{"compound": "Au2Al2SeS3", "space_group": "Cm", "method": "DD-PBE0", "calculated smallest direct gap [eV]": 3.331}
{"compound": "In2GaAl3Sb6", "space_group": "C222", "method": "SOGGA11-X", "calculated smallest direct gap [eV]": 2.578}
{"compound": "B2AsSb", "space_group": "R3m", "system": "uniaxial [1-100] strain of -3%", "method": "HSE12s", "calculated smallest direct gap [eV]": 2.107}
{"compound": "cubic perovskite potassium zinc fluoride", "system": "+3% (001) biaxial strain", "method": "HLE17", "calculated smallest direct gap [eV]": 6.803}
{"compound": "Al2NP", "space_group": "Pmn21", "method": "mBJ", "calculated smallest direct gap [eV]": 1.123}
{"compound": "MgBe5S2Te4", "space_group": "P3m1", "system": "uniaxial [0001] strain of -1.5%", "method": "TPSSh", "calculated smallest direct gap [eV]": 1.828, "energy relative to the unstrained cell [meV/atom]": 2.020, "uniaxial stress, positive in tension [GPa]": -1.972}
{"compound": "ordered Cd0.6Hg0.4S", "space_group": "R3m", "system": "uniaxial [0001] strain of -3%", "method": "WC", "remark": "doubtful: the gap is so narrow that the bands may be crossed or inverted", "calculated smallest direct gap [eV]": 0.126}
{"compound": "Sc2AlN3", "space_group": "I4/mmm", "system": "uniaxial [001] strain of +2.25%", "method": "SCAN", "calculated smallest direct gap [eV]": 0.810}
{"compound": "K3In2Br5", "space_group": "I4/mmm", "system": "+2.25% shear deformation between [110] and [001]", "method": "DFT-HSE06", "calculated smallest direct gap [eV]": 2.517, "energy relative to the unstrained cell [meV/atom]": 0.249, "shear stress [GPa]": 0.095}
{"compound": "Y2O3 (yttrium oxide)", "space_group": "Pbcn", "system": "at a pressure of 5 GPa", "expt.": "Y2O3 (Ia-3) at ambient pressure: band gap 5.6 eV (approximate)", "method": "DFT-PBEsol", "calculated smallest direct gap [eV]": 4.328}
{"compound": "ordered Cd0.75Hg0.25Se", "space_group": "R3m", "system": "same cell size and shape as Cd3HgS4", "method": "DFT-HSE06", "calculated smallest direct gap [eV]": 1.129}
{"compound": "Mg3NAs", "space_group": "Pm-3m", "system": "same cell size and shape as Mg3NSb", "method": "rSCAN", "calculated smallest direct gap [eV]": 1.434}